{"formula": "(100) In3PAs2 surface", "sg": "No. 44", "case": "8.5 Å thick film", "xc": "GGA-PBEsol", "ionization potential [eV]": 5.0}
{"formula": "B1 cadmium monosulfide", "case": "Mn_Cd, sublattice concentration 1/16", "xc": "LDA", "remark": "doubtful", "ΔE_sub [eV]": 0.6}
{"formula": "Cs4SnPb3Cl12", "sg": "Im-3m", "xc": "GGA-PBEsol", "volume per atom [Å³ per atom]": 35}
{"formula": "Pd3PtAl3Ge", "sg": "R3", "xc": "r²SCAN", "N(E) within ~0.4 eV of E_F [states/eV per atom]": 0.211}
{"formula": "NiO8ICl", "sg": "No. 146", "case": "nanosheet, 2 ML", "xc": "rVV10", "electron band mass [mₑ]": 0.54}
{"formula": "TaNb3N4", "sg": "No. 187", "xc": "r²SCAN", "a [Å]": 2.965, "c-axis lattice parameter [Å]": 11.19}
{"formula": "Cd2SnS3", "sg": "No. 164", "case": "neutral V_S (next to 3 Cd and 3 Sn), 24-atom simulation cell, with respect to the elemental phases", "xc": "MACE-MPA-0 (machine-learned potential)", "defect formation enthalpy ΔH_f [eV]": 1.5}
{"formula": "Ga2AlAs2Sb", "sg": "No. 156", "case": "neutral Sb_i, 24-atom simulation cell, with respect to the elemental phases", "xc": "PET-MAD-S 1.6 (machine-learned potential)", "defect formation enthalpy ΔH_f [eV]": 4.0}